Hf3Al2 [P4_2/mnm, #136] / DFT (r2SCAN) / net magnetic moment: 0.0 μB per atom
NaV4O5 [P1, #1] / r²SCAN+U / net magnetic moment: 0.0 μB per atom
Sr2PbZrO5 [Ima2] / DFT (r2SCAN) / density: 6.13 g/cm³ / cohesive energy: 5.80 eV/atom
MoTe3 [Cmcm, #63] / rev-vdW-DF2 / density: 7.85 g/cm³ / energy above competing phases: 77 meV/atom / states at Fermi level: 0.40 per eV per atom
CuPdS2 [Pmna, #53] / DFT (r2SCAN) / formation energy: -0.3 eV per atom
Ba2SrWO6 [C2/m] / DFT (r2SCAN) / electronic permittivity by r2SCAN: 4.10
NaLi4Cl5 [C2/m] / DFT (r2SCAN) / net magnetic moment: 0.0 μB per atom
Zr5Cu3 [P6_3/mcm, #193] / DFT (r2SCAN) / density: 7.13 g/cm³ / energy above competing phases: 95 meV/atom / cohesive energy: 5.06 eV/atom / states at Fermi level: 1.14 per eV per atom
HfTa4VO3 [Pmn2_1, #31] / DFT-PBE / volume: 14 Å³ per atom
LiBaSb [P63/mmc] / hybrid DFT (HSE06) / calculated least direct gap: 1.46 eV / density: 4.63 g/cm³
LaZnSb [P4/nmm, #129], compare: mixture / RPBE / band gap in RPBE: 0.00 eV
vacancy-ordered double perovskite Cs2PdI6 / hybrid DFT (HSE06) / calculated band gap: 0.7 eV
HgZn3CrCl8 [C2, #5] / r²SCAN+U / density: 3.77 g/cm³ / energy above competing phases: 45 meV/atom
barium zinc oxysulfide [Cmcm, #63] / r²SCAN+rVV10 / density: 5.42 g/cm³ / energy above competing phases: -39 meV/atom / cohesive energy: 4.55 eV/atom
Cs2CoPdF6 [Fm-3m, #225] / r²SCAN+U / density: 5.70 g/cm³ / energy above competing phases: 15 meV/atom
Eu2MgSi2 [P4/mbm, #127] / DFT (r2SCAN) / largest atomic moment: 6.78 μB / magnetisation: 1.36 T / size of the spin polarisation at Fermi level: 84 % / lead of parallel spins over the best other order: 35 meV per magnetic atom
Li7Pt2As3 [P-3m1, #164] / DFT (r2SCAN) / bulk modulus: 71 GPa
CuScS2 [P3m1, #156] / DFT-PBE / shear modulus: 38 GPa / Young's modulus: 99 GPa
Cs2HgNiBr6 [Fm-3m, #225] / r²SCAN+rVV10 / largest atomic moment: 1.45 μB / magnetisation: 0.00 T / lead of parallel spins over the best other order: -95 meV per magnetic atom
LiTiO2 [C2, #5] / DFT (r2SCAN) / largest atomic moment: 0.43 μB / magnetisation: 0.00 T / size of the spin polarisation at Fermi level: 0.0 % / lead of parallel spins over the best other order: -14.7 meV per magnetic atom
Ba2PdTiO6 [Fm-3m, #225] / hybrid DFT (HSE06) / calculated band gap: 2.1 eV
BiGaO3 [Cm, #8] / r²SCAN+rVV10 / lowest optical vibration at Γ: 81 cm⁻¹ / highest vibration at Γ, without the longitudinal shift: 655 cm⁻¹
grattarolaite (Fe3O3(PO4)) [R3m, #160] / r²SCAN+U+rVV10 / gain of a spin spiral over the lowest collinear order: 0.0 meV per magnetic atom / twist of the spin spiral: 0 ° per nm / angle from collinear of the spiral's nearest spins that turn: 0.00 °
TlYSe2 [P63/mmc] / r²SCAN+rVV10 / formation energy: -1.6 eV per atom
U2RuSb4 [P-4m2, #115] / r²SCAN+rVV10 / net magnetic moment: 0.0 μB per atom
Li7Si2O6(AsO4) [C2, #5] / DFT (r2SCAN) / volume: 10 Å³ per atom
AgMnCl3 [Pm-3m, #221] / r²SCAN+U fit to orders, Monte Carlo / Néel temperature by the fit to orders: 148 K
Si3ON3F [Pm, #6] / DFT (r2SCAN) / net magnetic moment: 0.0 μB per atom
RbK2FeO5 [I4/mcm, #140] / DFT (r2SCAN) / volume: 17 Å³ per atom
CoTiI5 [Cmme, #67] / r²SCAN+U+rVV10 / largest atomic moment: 2.56 μB / magnetisation: 0.00 T / lead of parallel spins over the best other order: -81 meV per magnetic atom
Li2MgGeSe4 [Pmn21] / DFT-PBE / net magnetic moment: 0.0 μB per atom
Ca4MnO5 [I4/m, #87] / r²SCAN+U / net magnetic moment: 0.0 μB per atom